First-principles data

Formula  System  Theory  Remark  Result
bare β-Ga2O3(010)  ordered monolayer of the carboxylic acid C19H38O2 (R-COOH → RCOO* + H*, R = octadecyl, H* on a surface anion), 2.91 molecules per nm², 2 per cell  r2SCAN+rVV10 on rev-vdW-DF2 geometries  this kind of calculation missed its lab check; such changes were mostly too negative  change in work function on coating (the step in the vacuum level, with no band bending) -1.52 eV
adsorbate-free Co(0001) surface  ordered monolayer of the carboxylic acid C7HF5O2 (R-COOH → RCOO* + ½ H2, R = pentafluorophenyl), molecular coverage 2.72 nm⁻², 1 per periodic cell  optB88-vdW on rev-vdW-DF2 geometries  this kind of calculation missed its lab check; such changes were mostly too negative; noisy by about 0.05 eV  change in work function on coating 0.05 eV
clean tetragonal W2N(001) with the β-Mo2N structure  ordered monolayer of the thiol C4H10S (R-SH → RS* + ½ H2, R = butyl), molecular coverage 3.64 nm⁻², 2 per periodic cell  rev-vdW-DF2  this kind of calculation missed its lab check; such changes were mostly too negative  change in work function on coating -0.89 eV
bare GaN(10-10)  ordered monolayer of the phosphonic acid C4H11O3P (R-PO(OH)2 → RPO3H* + H*, R = butyl, H* on a surface anion), 3.04 molecules per nm², 1 per cell  BEEF-vdW on rev-vdW-DF2 geometries  this kind of calculation missed its lab check; such changes were mostly too negative; protons moved, so the layer isn't quite the equation's product  change in work function on coating (the step in the vacuum level, with no band bending) 0.62 eV
bare α-Al2O3(1-102) slab  ordered monolayer of the alcohol C4H10O (R-OH → RO* + H*, R = butyl, H* on a surface anion), molecular coverage 4.11 nm⁻², 1 per periodic cell  r2SCAN+rVV10 on rev-vdW-DF2 geometries  this kind of calculation missed its lab check; such changes were mostly too negative  change in work function on coating (the step in the vacuum level, with no band bending) -0.41 eV
bare RuAl(110)  ordered monolayer of the carboxylic acid C7H5F9O2 (R-COOH → RCOO* + ½ H2, R = 1H,1H,2H,2H-perfluorohexyl), 2.66 molecules per nm², 1 per cell  r2SCAN+rVV10 on rev-vdW-DF2 geometries  this kind of calculation missed its lab check; r2SCAN+rVV10's magnetism here may be an artefact; such changes were mostly too negative  change in work function on coating -0.82 eV
unpassivated (110) face of rutile-structured TiO2  ordered monolayer of the phosphonic acid C2H7O3P (R-PO(OH)2 → RPO3H* + H*, R = ethyl, H* on a surface anion), molecular coverage 3.49 nm⁻², 2 per periodic cell  r2SCAN+rVV10 on rev-vdW-DF2 geometries  this kind of calculation missed its lab check; sensitive to the slab's thickness; such changes were mostly too negative; protons moved, so the layer isn't quite the equation's product  change in work function on coating (the step in the vacuum level, with no band bending) -1.65 eV
bare wurtzite ZnO(10-10)  ordered monolayer of the thiol C12H23F3S (R-SH → RS* + H*, R = 12,12,12-trifluorododecyl, H* on a surface anion), 3.98 molecules per nm², 2 per cell  BEEF-vdW on rev-vdW-DF2 geometries  this kind of calculation missed its lab check; such changes were mostly too negative  change in work function on coating (the step in the vacuum level, with no band bending) 0.89 eV
unpassivated (110) face of rutile-structured SnO2  ordered monolayer of the sulfonic acid C8H18O3S (R-SO3H → RSO3* + H*, R = octyl, H* on a surface anion), molecular coverage 3.11 nm⁻², 2 per periodic cell  r2SCAN+rVV10 on rev-vdW-DF2 geometries  this kind of calculation missed its lab check; sensitive to the slab's thickness; such changes were mostly too negative  change in work function on coating (the step in the vacuum level, with no band bending) -1.31 eV
adsorbate-free Ti(0001) surface  ordered monolayer of the thiol C10H5F17S (R-SH → RS* + ½ H2, R = 1H,1H,2H,2H-perfluorodecyl), molecular coverage 2.25 nm⁻², 1 per periodic cell  rev-vdW-DF2  this kind of calculation missed its lab check; r2SCAN+rVV10's magnetism here may be an artefact; such changes were mostly too negative; without spin, though the layer may be magnetic  change in work function on coating -0.78 eV
bare Nb(110)  ordered monolayer of the carboxylic acid C7H6O2 (R-COOH → RCOO* + ½ H2, R = phenyl), 4.34 molecules per nm², 2 per cell  optB88-vdW on rev-vdW-DF2 geometries  this kind of calculation missed its lab check; such changes were mostly too negative; noisy by about 0.05 eV; a carboxylate has bent over, and binds through its carbon too  change in work function on coating -1.11 eV
bare Al(111)  ordered monolayer of the phosphonic acid C12H11O3P (R-PO(OH)2 → RPO3H* + ½ H2, R = biphenyl-4-yl), 4.15 molecules per nm², 2 per cell  r2SCAN+rVV10 on rev-vdW-DF2 geometries  this kind of calculation missed its lab check; such changes were mostly too negative; a thicker slab binds a little more weakly; a proton has passed between the heads, so the equation gives their average form  change in work function on coating -1.98 eV
bare (100) surface of TiC  ordered monolayer of the amine C8H19N (R-NH2 → RNH2*, R = octyl), molecular coverage 4.29 nm⁻², 2 per periodic cell  r2SCAN+rVV10 on rev-vdW-DF2 geometries  this kind of calculation missed its lab check; such changes were mostly too negative  change in work function on coating -2.21 eV
adsorbate-free Rh(111) surface  ordered monolayer of the phosphonic acid C12H27O3P (R-PO(OH)2 → RPO3* + H2, R = dodecyl), molecular coverage 3.22 nm⁻², 1 per periodic cell  BEEF-vdW on rev-vdW-DF2 geometries  this kind of calculation missed its lab check; such changes were mostly too negative  change in work function on coating -0.59 eV
adsorbate-free Ni(111) surface  ordered monolayer of the sulfonic acid C6H6O3S (R-SO3H → RSO3* + ½ H2, R = phenyl), molecular coverage 3.85 nm⁻², 2 per periodic cell  optB88-vdW on rev-vdW-DF2 geometries  this kind of calculation missed its lab check; such changes were mostly too negative; noisy by about 0.05 eV  change in work function on coating -1.74 eV
hydroxylated m-HfO2 (001) facet with 7.6 bridging OH groups per nm²  ordered monolayer of the aminosilane C22H49NSi (O-H* + R-SiMe2(NMe2) → O-SiMe2R* + HNMe2, R = octadecyl), molecular coverage 2.53 nm⁻², 2 per periodic cell  rev-vdW-DF2  this kind of calculation missed its lab check; such changes were mostly too negative  change in work function on coating (the step in the vacuum level, with no band bending) -0.34 eV
bare (100) surface of TiN  ordered monolayer of the phosphonic acid C7H9O3P (R-PO(OH)2 → RPO3H* + ½ H2, R = benzyl), molecular coverage 3.74 nm⁻², 1 per periodic cell  r2SCAN+rVV10 on rev-vdW-DF2 geometries  this kind of calculation missed its lab check; such changes were mostly too negative  change in work function on coating 0.68 eV
adsorbate-free Ru(10-10) surface  ordered monolayer of the amine C4H11N (R-NH2 → RNH2*, R = butyl), molecular coverage 4.36 nm⁻², 1 per periodic cell  optB88-vdW on rev-vdW-DF2 geometries  this kind of calculation missed its lab check; such changes were mostly too negative; noisy by about 0.05 eV  change in work function on coating -2.75 eV
bare Cu(100)  ordered monolayer of the thiol C11H22S (R-SH → RS* + ½ H2, R = undec-10-enyl), 4.51 molecules per nm², 2 per cell  rev-vdW-DF2  this kind of calculation missed its lab check; without the metal adatoms that real thiolates bind; such changes were mostly too negative  change in work function on coating -1.56 eV
bare monoclinic ZrO2(001)  ordered monolayer of the phosphonic acid C6H7O3P (R-PO(OH)2 → RPO3H* + H*, R = phenyl, H* on a surface anion), 3.73 molecules per nm², 1 per cell  rev-vdW-DF2  this kind of calculation missed its lab check; such changes were mostly too negative; the surface may rebuild to a lower form; includes a rearrangement of the surface  change in work function on coating (the step in the vacuum level, with no band bending) -1.46 eV
adsorbate-free Pt(111) surface  ordered monolayer of the phosphonic acid C4H11O3P (R-PO(OH)2 → RPO3H* + ½ H2, R = butyl), molecular coverage 5 nm⁻², 1 per periodic cell  optB88-vdW on rev-vdW-DF2 geometries  this kind of calculation missed its lab check; such changes were mostly too negative; noisy by about 0.05 eV; includes a rearrangement of the surface  change in work function on coating -2.28 eV
adsorbate-free Ag(111) surface  ordered monolayer of the thiol C11H25NS (R-SH → RS* + ½ H2, R = 11-aminoundecyl), molecular coverage 3.97 nm⁻², 2 per periodic cell  BEEF-vdW on rev-vdW-DF2 geometries  this kind of calculation missed its lab check; without the metal adatoms that real thiolates bind; such changes were mostly too negative  change in work function on coating -0.48 eV
adsorbate-free Ir(111) surface  ordered monolayer of the phosphonic acid C11H26NO3P (R-PO(OH)2 → RPO3H* + ½ H2, R = 11-aminoundecyl), molecular coverage 3.93 nm⁻², 1 per periodic cell  optB88-vdW on rev-vdW-DF2 geometries  this kind of calculation missed its lab check; such changes were mostly too negative; noisy by about 0.05 eV  change in work function on coating -3.01 eV
adsorbate-free Au(111) surface  ordered monolayer of the amine C8H19N (R-NH2 → RNH2*, R = octyl), molecular coverage 5.49 nm⁻², 2 per periodic cell  BEEF-vdW on rev-vdW-DF2 geometries  this kind of calculation missed its lab check; such changes were mostly too negative; without the herringbone reconstruction; not every molecule is bonded to the surface  change in work function on coating -2.03 eV
unpassivated (110) face of rutile-structured GeO2  ordered monolayer of the amine C8H19N (R-NH2 → RNH2*, R = octyl), molecular coverage 3.74 nm⁻², 2 per periodic cell  optB88-vdW on rev-vdW-DF2 geometries  this kind of calculation missed its lab check; sensitive to the slab's thickness; such changes were mostly too negative  change in work function on coating (the step in the vacuum level, with no band bending) -3.24 eV
H-capped Ge(111) (every first-layer Ge bearing a single H)  ordered monolayer of the alkene C14H28 (Ge-H* + R-CH=CH2 → Ge-CH2CH2R*, R = dodecyl), molecular coverage 3.61 nm⁻², 1 per periodic cell  BEEF-vdW on rev-vdW-DF2 geometries  this kind of calculation missed its lab check; such changes were mostly too negative  change in work function on coating (the step in the vacuum level, with no band bending) -0.73 eV
bare MgO(100)  ordered monolayer of the phosphonic acid C12H27O3P (R-PO(OH)2 → RPO3H* + H*, R = dodecyl, H* on a surface anion), 4.55 molecules per nm², 2 per cell  r2SCAN+rVV10 on rev-vdW-DF2 geometries  this kind of calculation missed its lab check; such changes were mostly too negative; protons moved, so the layer isn't quite the equation's product; the molecules pull a cation off the surface, and may etch it  change in work function on coating (the step in the vacuum level, with no band bending) 0.17 eV
bare WC(0001), ending in W  ordered monolayer of the phosphonic acid C4H11O3P (R-PO(OH)2 → RPO3H* + ½ H2, R = butyl), 3.9 molecules per nm², 2 per cell  r2SCAN+rVV10 on rev-vdW-DF2 geometries  this kind of calculation missed its lab check; such changes were mostly too negative  change in work function on coating -2.90 eV
adsorbate-free Pd(111) surface  ordered monolayer of the amine C18H39N (R-NH2 → RNH2*, R = octadecyl), molecular coverage 4.36 nm⁻², 2 per periodic cell  BEEF-vdW on rev-vdW-DF2 geometries  this kind of calculation missed its lab check; r2SCAN+rVV10's magnetism here may be an artefact; such changes were mostly too negative  change in work function on coating -2.87 eV
bare (110) surface of NiAl  ordered monolayer of the thiol C11H25NS (R-SH → RS* + ½ H2, R = 11-aminoundecyl), molecular coverage 3.46 nm⁻², 2 per periodic cell  BEEF-vdW on rev-vdW-DF2 geometries  this kind of calculation missed its lab check; such changes were mostly too negative  change in work function on coating -1.71 eV
diamond(111), with one H on each top C atom  ordered monolayer of the alkene C14H28 (C-H* + R-CH=CH2 → C-CH2CH2R*, R = dodecyl), 5.21 molecules per nm², 2 per cell  rev-vdW-DF2  this kind of calculation missed its lab check; such changes were mostly too negative  change in work function on coating (the step in the vacuum level, with no band bending) -0.46 eV
bare AlN(10-10)  ordered monolayer of the carboxylic acid C9H18O2 (R-COOH → RCOO* + H*, R = octyl, H* on a surface anion), 3.24 molecules per nm², 1 per cell  rev-vdW-DF2  this kind of calculation missed its lab check; such changes were mostly too negative  change in work function on coating (the step in the vacuum level, with no band bending) -1.55 eV